First-principles data

[PBE0-D3(BJ)//ωB97X-D3(BJ)] dipolar dissociation (DD) channel e⁻ + CrOBr → O⁻ + [CrBr]⁺ + e⁻ (gas phase) (remark: not checked against measurements): thermochemical threshold energy at 0 K = 11.48 eV
[r2SCAN] polar orthorhombic (Pca21) ZrO2 with Y on 6.25% of the cation sites, Ti on 3.12% of the cation sites and compensating vacancies on 1.56% of the O sites, stress-free, one quasi-random Zr29Y2TiO63 cell, uniform polarization reversal with oxygen crossing the cation planes, through Pbcm (remark: the same calculation in r2SCAN+rVV10 missed its lab check; real films switch at far lower fields): intrinsic coercive field from the path's steepest slope (forward) = 14.1 MV/cm, intrinsic coercive field from the path's steepest slope (backward) = 15.1 MV/cm
[transition-state theory on ωB97M-V//r2SCAN+rVV10] non-crystalline Al₂O₃ with 7.2 surface OH groups per square nanometer, reaction O-H* + AlMe2(OiPr) → O-AlMe2* + iPrOH (AlMe2(OiPr) = isopropoxodimethylaluminium), surface cell area 1.11 nm², p = 10 Pa (remark: r2SCAN+rVV10 missed its lab check on sticking probabilities; an unconfirmed saddle; includes a surface proton's move; one patch of a glass that a learned potential made; the slab has a lower form; with estimated vibrations): log10 of the net rate per site in s⁻¹, ignoring competing reactions (150 °C) = 4.4, log10 of the net rate per site in s⁻¹, ignoring competing reactions (250 °C) = 4.3, log10 of the net rate per site in s⁻¹, ignoring competing reactions (350 °C) = 4.3, log10 of the net rate per site in s⁻¹, ignoring competing reactions (450 °C) = 4.3
[rev-vdW-DF2] reaction ring-C6* → chain-C6* on Ni/Si-terminated NiSi(111), chain-C6: a chain of bare carbon atoms, ring-C6: a ring of bare carbon atoms (remark: the surface itself rearranges): C-C distance in the transition state (breaking bond) = 2.32 Å, magnitude of the transition state's imaginary frequency (rigid slab) = 210 cm-1, net Bader charge on the adsorbate in the transition state = -3.07 e, zero-point correction to the forward barrier = -0.10 eV
[RPBE] Cl in fcc Cu at the Σ = 11 symmetric tilt boundary, GB plane (332), rotation axis [1-10], solute coverage of one atom per 1.20 nm² (remark: the same calculation in r2SCAN missed its lab check): segregation energy from a substitutional site in bulk Cu (negative if bound) (most stable site) = -0.82 eV
[HSE06] zinc-blende SiGe [F-43m], Cu on Si's site, an ordered alloy, charge -2, spin 1/2, about Cs symmetry, nucleus: Ge with 4 Si at 2.40 to 2.41 Å, 3.99 Å from the atom with the most spin, mean of 2 alike (remark: the isotropic part lacks core polarization): principal ⁷³Ge hyperfine value (smallest in size) = -7.08 MHz, principal ⁷³Ge hyperfine value (middle in size) = -7.30 MHz, principal ⁷³Ge hyperfine value (largest in size) = -12.0 MHz
[PBEsol] substitutional S on the Si site at the Si-terminated CoSi₂(111)/Ta-terminated WC-type TaN(0001) coincidence interface, solute coverage 1 atom per 0.86 nm², 7:12 coincidence cell, 10.9° rotation, TaN strained -2.2% and -2.2% (remark: not checked against measurements; an idealized interface, with no sites tried inside the TaN): segregation energy from a substitutional site in bulk CoSi2 (negative if bound) (most stable site) = -0.99 eV
[LAK on r2SCAN geometries] amorphous In-Ga-O with In:Ga = 2:1, Ga atom (neighbours O at 1.84, 1.85 and 1.87 Å; nearest metal Ga at 3.07 Å; 1.89 Å from the defect) with the most spin in its sphere at an O vacancy (charge +1; the missing O was bonded to 2 In and 2 Ga; nearest metals Ga at 1.8 Å, Ga at 1.9 Å, In at 2.6 Å, In at 2.9 Å and Ga at 3.4 Å) (remark: not checked against measurements; a learned potential made the glass; the isotropic part lacks core polarization; this form is never the stable one in HSE06): isotropic ⁶⁹Ga hyperfine coupling = 1623 MHz, principal ⁶⁹Ga hyperfine value (smallest in size) = 1553 MHz, principal ⁶⁹Ga hyperfine value (middle in size) = 1555 MHz, principal ⁶⁹Ga hyperfine value (largest in size) = 1760 MHz